Calculated properties

1. reaction 7/2 W(s) + SiH(CH3)3(g) → 1/2 WSi2(s) + 3 WC(s) + 5 H2(g): RPBE//rev-vdW-DF2 (remark: not checked against measurements) ΔE$_{el}$ for the reaction 1.67 eV, ΔG at 200 °C with each gas at 1 bar -1.08 eV, ΔG at 300 °C with each gas at 1 bar -1.46 eV, ΔG at 400 °C with each gas at 1 bar -1.86 eV
2. a single Hf adatom on TiN(111), with a full layer of NH in the places of the next N: transition-state theory on RPBE with r²SCAN+rVV10's prefactor (remark: the same calculation in r2SCAN+rVV10 missed its lab check on barriers; the adatom is metastable, as it's lower once it enters or rearranges the surface; it has partly or wholly broken a bond of the surface; an idealized termination) adatom hop rate per path along the easy diffusion direction at 25 °C 2.5e-12 s⁻¹, adatom hop rate per path along the easy diffusion direction at 100 °C 1.9e-07 s⁻¹, adatom hop rate per path along the easy diffusion direction at 250 °C 0.070 s⁻¹, adatom hop rate per path along the easy diffusion direction at 400 °C 86 s⁻¹
3. amorphous Ga-Zn oxide (Ga:Zn = 2:1), Ga atom (bonded to 5 O; 3.12 Å from the defect) at an O vacancy holding two H (charge 0; as two H on metals; the missing O was bonded to 2 Ga and 1 Zn; nearest metals Ga at 1.7 Å, Ga at 1.9 Å, Zn at 2.0 Å, Zn at 3.0 Å and Ga at 3.1 Å): r2SCAN (remark: such values missed their lab check; a learned potential made the glass) C_Q (e²qQ/h) of ⁷¹Ga 19.9 MHz, η (EFG) 0.22
4. zinc blende ZnS, iodine at the sulfur position: HSE06 distance between I and its nearest neighbor Zn in the +1 charge state 2.68 Å, I off-site displacement, q = +1 0.01 Å
5. amorphous Ga-Zn oxide (Ga:Zn = 5:1), O atom (bonded to 3 Ga; 3.09 Å from the defect) at an O vacancy (charge +2; the missing O was bonded to 3 Ga and 1 Zn; nearest metals Ga at 1.9 Å, Ga at 2.3 Å, Zn at 2.5 Å, Ga at 2.8 Å and Ga at 3.0 Å): r2SCAN (remark: such values missed their lab check; a learned potential made the glass; includes a lasting rearrangement of the glass) C_Q (e²qQ/h) of ¹⁷O 6.58 MHz, η (EFG) 0.37
6. gaseous Mo(NCMe), name: (acetonitrile)molybdenum: PBE0-D3(BJ)//ωB97X-D3(BJ) (remark: not checked against measurements; a ground state's spin is unsure; the ion may have a lower form) EA_adiab 0.65 eV
7. HfZrO4 [Pc], Sr on Hf's site, polar orthorhombic phase, Hf and Zr in alternate (001) planes, charge -1, spin 1/2, about C1 symmetry, nucleus: Sr with 8 O at 2.32 to 3.06 Å, part of the defect, 2.34 Å from the atom with the most spin: HSE06 (remark: this charge is never the stable one; the isotropic part lacks core polarization) ⁸⁷Sr hyperfine principal value A$_1$ (ordered by increasing magnitude) -12.1 MHz, strontium-87 hyperfine tensor eigenvalue with the middle absolute value -12.1 MHz, ⁸⁷Sr A-tensor principal value A$_3$ (ordered by increasing magnitude) -32.6 MHz
8. adsorbed F atom on the Mo(100) surface, F at 1.3 at./nm², strongest binding site: BEEF-vdW on rescaled rev-vdW-DF2 geometries (remark: the same calculation in rev-vdW-DF2 missed its lab check on pure metals) adsorption energy of F from gaseous HF with release of ½ H$_2$(g), negative for exothermic adsorption -1.66 eV
9. the first transition state in the aqueous cleavage of the Si-O bond of Si(OH)3-OTi(OH)3 (a cluster model of a silicate of Ti) by water (helped by H3PO4), 3 further explicit waters, etchant at 1 mol/L, associative path; at this point: Si-O forms and 2 H transfers: B3LYP-D4/C-PCM Si-O bond distance (bond to the leaving group) 1.676 Å, abs(ν$_{imag}$) 213 cm^-1, length of the forming Si–O bond 1.772 Å, forming bond–leaving group bond angle 89 deg
10. splitting of surface-bound MoO$_2$Cl$_2$ into adsorbed MoO$_2$Cl and one chlorine adatom on the silicon-terminated (110) face of Mo$_3$Si precovered with 11.8 oxygen atoms per square nanometer, periodic surface cell of 1.35 square nanometres: harmonic transition-state theory on optB88-vdW//rev-vdW-DF2 (remark: the same calculation in rev-vdW-DF2 missed its lab check on clean surfaces' barriers; the layer has a lower arrangement that the search missed; the surface itself rearranges; the layer rearranges into a higher form than its reference, and a lower one may exist; any barrier to entering the layer is left out) log10 of the reactive uptake coefficient at 300 °C, excluding site blocking by the layer -0.1
11. formation of adsorbed cyclic cyclo[CH(O)CHCHCHCHCH] and Ru from adsorbed Ru(C$_6$H$_6$) and O on Ru(10-11): harmonic transition-state theory on rev-vdW-DF2 (remark: this method missed its lab check on barriers; an adsorbate's ring lies on the surface, and has nearly left its metal; the saddle is only one stage's, and another may be higher; DFT didn't follow the whole path) log₁₀(k$_1$/s⁻¹), forward step, per site with θ = 1 for each adsorbed reactant, T = 200 °C -11.6, log₁₀(k$_1$/s⁻¹), forward step, per site with θ = 1 for each adsorbed reactant, T = 300 °C -7.2, log₁₀(k$_1$/s⁻¹), forward step, per site with θ = 1 for each adsorbed reactant, T = 400 °C -4.1
12. Ge-doped GaP (F-43m, 7.7×10²⁰ cm⁻³, 3.12% of P sites substituted), without spin-orbit coupling, periodic arrangement of neutral dopant atoms, undoped bulk r2SCAN cell dimensions: LAK on r²SCAN geometries (remark: the same calculation in HSE06 missed its lab check) calculated ΔE$_g$ (undoped host, same hole density, jellium background) 0.021 eV, optical mass m$_{opt}$ with the acceptors replaced by host atoms and jellium at the same hole count 0.489 m₀, unscreened plasma energy of the undoped host at the same hole concentration with a jellium background 1.48 eV